| Compound | Space group | System | Functional | Remark | Result |
|---|---|---|---|---|---|
| Y2Ir3Rh | R-3m | Ru substituting for Rh, 1 in 4 | SG4 | - | density of states within about 0.4 eV of the Fermi energy 0.791 states/eV per atom |
| Ta5Mo3 intermetallic | P4/mmm | neutral molybdenum-site vacancy (site 1 of 2), 32-atom cell, Mo-rich | HSE | doubtful: it includes the strain energy of another functional's geometry | formation energy E_f 3.07 eV |
| CsCl-type InPd | - | tin substituting for palladium, 1 in 16 | HSE | doubtful: it includes the strain energy of another functional's geometry | ΔE_sub 2.75 eV |
| RbCuCl3 | I4/mmm | (100) surface, 10.2 Å film | GGA-PBEsol | - | computed band gap Eg 0.00 eV |